DFT results

[GGA-PBEsol] NbWTe2S2, sheet: ΔE_mix vs. isostructural 2D NbWS4 and 2D NbWTe4 = -9.202 meV per atom
[MACE-MPA-0 (machine-learned potential)] NbWTe3S, sheet: ΔE_mix vs. isostructural 2D NbWS4 and 2D NbWTe4 = 25.28 meV per atom